Computed values

Q: What does DFT (r2SCAN) give for Ta2Ga2Cu3CaO12 (space group Pn-3, no. 201)?
A: The Cu-site μ_spin magnitude (incl. SOC) is 0.66 μ_B.

Task: estimate the r2SCAN+rVV10 result for DySmNBrCl2 (space group C2/m, no. 12).
Answer: me* along b 1.1 m0, electron m* at 11° relative to the a axis 1.5 m0 and electron effective mass at 11° from c* 4.5 m0

Task: estimate the r2SCAN+U result for Sr6YMnB6O18 (space group P-1, no. 2).
Answer: electron mass parallel to the a-axis 16 m0

Task: estimate the r2SCAN with spin–orbit coupling result for Cu2PbSiS4 (space group P3221, no. 154).
Answer: spin-orbit-induced spin splitting in the valence band 8 meV, spin-splitting parameter α of the valence band 0.12 eV Å and conduction-electron spin splitting 590 meV

Task: estimate the DFT (r2SCAN) result for Zr6CoAl2 (space group P-62m).
Answer: enthalpy of formation -0.3 eV atom⁻¹

Q: What does DFT (r2SCAN) give for KAcS2O8 (space group P-1, no. 2)?
A: The potassium 3p occupation number per atom is 6.0, the centroid of the occupied K 3p PDOS (E_VBM = 0) is -10.42 eV, the actinium 6d occupation number per atom is 1.0, the centroid of the occupied Ac 6d PDOS (E_VBM = 0) is -3.89 eV, the actinium 5f occupation number per atom is 0.4 and the centroid of the occupied Ac 5f PDOS (E_VBM = 0) is -3.09 eV.

Q: What does r2SCAN+rVV10 give for PuTlBr4 (space group C2/m, no. 12)?
A: The bromine 4p occupation number per atom is 5.3 and the centroid of the occupied Br 4p PDOS (E_VBM = 0) is -2.67 eV.

Q: What does DFT (r2SCAN) give for Mn5Mo2SiB2 (space group P4/mbm, no. 127)?
A: The closest Mn–B contact distance is 2.14 Å, the closest Mn–Si contact distance is 2.47 Å and the closest Mo–B contact distance is 2.48 Å.

Q: What does DFT (r2SCAN) give for Ni8GeSi2 (space group Immm, no. 71)?
A: The enthalpy of formation is -0.4 eV atom⁻¹.

Task: estimate the DFT (r2SCAN) result for CdPbTeO6 (space group P-31c, no. 163).
Answer: Vzz(O) -11.8 ×10²¹ V/m², EFG asymmetry (O) 0.69, magnitude of the O quadrupole coupling constant 7.33 MHz and highest pure quadrupole resonance frequency of oxygen 2.04 MHz

Task: estimate the DFT (r2SCAN) result for montebrasite (LiAlPO5H).
Answer: pressure derivative of the band gap 63.5 meV/GPa, theoretical volumetric deformation potential of the energy gap -7.34 eV, theoretical logarithmic volume derivative of the minimum direct bandgap -7.58 eV and incompressibility K 116 GPa

Task: estimate the DFT (r2SCAN) result for cadmium orthotellurate (space group P21/c, no. 14).
Answer: splitting of the top two valence bands 0.00 eV

Task: estimate the DFT (r2SCAN) result for AuAgK2O4 (space group Amm2, no. 38).
Answer: mh* along a 1.2 m0, mh* along c 6.4 m0 and b-axis hole effective mass 20 m0

Task: estimate the DFT (r2SCAN) result for YCuAu (space group P-6m2).
Answer: yttrium 4d occupation number per atom 2.1, centre of gravity of the occupied Y 4d states with respect to the Fermi energy -2.64 eV, copper 3d occupation number per atom 9.7, centre of gravity of the occupied Cu 3d states with respect to the Fermi energy -2.86 eV, gold 5d occupation number per atom 9.6 and centre of gravity of the occupied Au 5d states with respect to the Fermi energy -5.20 eV

Q: What does r2SCAN+rVV10 shifted to the HSE06 gap give for In2Te2Se (space group I41md, no. 109)?
A: The refractive index extrapolated to infinite wavelength is 2.52, the optical permittivity ε_opt is 6.34, the refractive index at 589 nm is 2.90, the double refraction at long wavelengths is 0.020, the birefringence value (Δn) at λ = 589 nm is 0.197 and the photon energy hν at the 1 per micron onset of direct absorption is 1.97 eV.

Q: What does DFT (r2SCAN) give for AlW2B (space group P63/mmc, no. 194)?
A: The colour parameter L* is 72, the CIELAB red-green coordinate a* is 2, the CIE 1976 b* coordinate is 3 and the C* is 4.